First-principles data

r2SCAN with spin-orbit coupling predicts that Pb4SbF11 in I4 has a valley splitting energy at the top of the valence band with the r2SCAN meta-GGA of 1 meV.
r2SCAN with spin-orbit coupling gives BaPbAu$_{4}$S$_{4}$ in C2, No. 5 a valley splitting energy at the top of the valence band with the r2SCAN meta-GGA of 0.000 meV.
r2SCAN with spin-orbit coupling gives Fr$_{2}$SeBr$_{6}$ in Fm$\bar{3}$m, No. 225 a valley splitting energy at the top of the valence band with the r2SCAN meta-GGA of 0.000 meV.
r2SCAN with spin-orbit coupling gives Rb3Bi2Br9 in P1 a valley splitting energy at the top of the valence band with the r2SCAN meta-GGA of 0.000 meV.
r2SCAN with spin-orbit coupling gives TaTl$_{3}$Po$_{4}$ in I$\bar{4}$3m, No. 217 a valley splitting energy at the top of the valence band with the r2SCAN meta-GGA of 0.000 meV.
r2SCAN with spin-orbit coupling predicts that PdICl in Pca2$_{1}$, No. 29 has a valley splitting energy at the top of the valence band with the r2SCAN meta-GGA of 0.000 meV.